Formula & Symmetry & System & Functional & Remark & Result \\
\hline
SnTaTi2 & P42/mmc & - & vdW-DF2 & - & density of states within about 0.4 eV of the Fermi level 1.435 states/eV per atom \\
ZnSrCl4(001) surface & I41/a & film 14.3 angstroms in thickness & HSE06 & - & mean distance to the nearest neighbour 2.405 Å; distance between the film's outermost nuclei 13.31 Å; shortest distance between two atoms 2.277 Å \\
Al2Sc6PO11 & P1 & intermediate defect pair & HSEsol & - & calculated widest gap near the Fermi level 2.698 eV; calculated gap between filled and empty levels 2.698 eV \\
rock-salt CrN & Fm-3m & Si on the Cr site, 1 in every 16 substituted & PBEsol & not the ground state & lattice constant a 4.054 Å; mean distance from the doped site to its 6 nearest neighbours 1.900 Å; change in volume per atom -0.286 % \\